Calculated properties

Compound & Case & Theory & Remark & Result \\
\hline
amorphous In-Ga-Zn oxide (In:Ga:Zn = 10:1:1) & O atom (bonded to 3 In and 1 Ga; 3.03 Å from the defect) at an O vacancy (charge 0; the missing O was bonded to 2 In and 1 Ga; nearest metals In at 1.7 Å, In at 1.8 Å, Ga at 2.2 Å, In at 3.6 Å and Zn at 3.8 Å) & r2SCAN & such values missed their lab check; a learned potential made the glass; it may ionize in a larger cell & quadrupole coupling C_Q of ¹⁷O -2.27 MHz; field-gradient asymmetry η 0.42 \\
non-crystalline Ga-Zn oxide of metal composition Ga:Zn = 1:1 & O atom (bonded to 1 Ga and 3 Zn; 2.99 Å from the defect) at interstitial H (charge +1; as a hydroxyl; nearest metals Ga at 2.4 Å, Ga at 2.6 Å, Zn at 2.6 Å, Zn at 2.6 Å and Zn at 2.6 Å) & HSE06 on r2SCAN geometries & such values missed their lab check; a learned potential made the glass; includes a lasting rearrangement of the glass & quadrupole coupling C_Q of ¹⁷O 3.53 MHz \\
amorphous In-Ga-Zn oxide (In:Ga:Zn = 1:3:2) & O atom (neighbours Ga at 1.91 Å (which has 4 O), Ga at 1.95 Å (4 O), Zn at 2.01 Å (4 O), In at 2.29 Å (5 O); 2.62 Å from the defect) at an O vacancy (charge 0; the missing O was bonded to 2 In, 1 Ga and 1 Zn; nearest metals In at 1.4 Å, Ga at 1.6 Å, In at 2.5 Å, Zn at 2.6 Å and Ga at 3.7 Å) & LAK on r2SCAN geometries & such values missed their lab check; a learned potential made the glass & quadrupole coupling C_Q of ¹⁷O -1.55 MHz; field-gradient asymmetry η 0.74 \\
amorphous InGaZnO4 & O atom (bonded to 1 Ga and 2 Zn; 2.69 Å from the defect) at interstitial H (charge -1; as a hydroxyl; nearest metals Zn at 2.6 Å, Zn at 2.7 Å, In at 2.7 Å, In at 2.9 Å and Zn at 3.4 Å) & LAK on r2SCAN geometries & such values missed their lab check; a learned potential made the glass; it may ionize in a larger cell; metals trap two of the electrons, and in HSE06 such forms are almost never as stable as charge +1 & quadrupole coupling C_Q of ¹⁷O 3.70 MHz \\
amorphous In-Ga-Zn-O (In:Ga:Zn = 3:1:1) & O atom (bonded to 4 In; 3.58 Å from the defect) at an O vacancy holding one H (charge +1; as H on metal; the missing O was bonded to 2 In and 2 Zn; nearest metals Zn at 2.0 Å, In at 2.1 Å, In at 2.4 Å, Zn at 2.6 Å and Zn at 3.1 Å) & LAK on r2SCAN geometries & such values missed their lab check; a learned potential made the glass & quadrupole coupling C_Q of ¹⁷O 1.69 MHz \\
amorphous In-Ga-Zn oxide (In:Ga:Zn = 3:1:2) & O atom (bonded to 3 In and 1 Ga; 2.89 Å from the defect) at interstitial H (charge -1; as H on metal; nearest metals Zn at 1.8 Å, In at 1.8 Å, Ga at 2.3 Å, Zn at 2.6 Å and In at 3.5 Å) & LAK on r2SCAN geometries & such values missed their lab check; a learned potential made the glass; usually not the lowest form at this charge; the sign means little, as η is near 1 & quadrupole coupling C_Q of ¹⁷O 1.90 MHz \\
amorphous In-Ga-Zn oxide (In:Ga:Zn = 2:1:1) & O atom (bonded to 2 In and 2 Ga at 1.99 to 2.17 Å), defect-free, quenched sample 2 & r2SCAN with semicore states & such values missed their lab check; a learned potential made the glass & quadrupole coupling C_Q of ¹⁷O 1.94 MHz \\
non-crystalline In-Zn oxide of metal composition In:Zn = 1:5 & O atom (bonded to 1 In and 3 Zn at 1.97 to 2.15 Å), quenched structure 2, no defects & r2SCAN with semicore states & such values missed their lab check; a learned potential made the glass & quadrupole coupling C_Q of ¹⁷O 2.72 MHz \\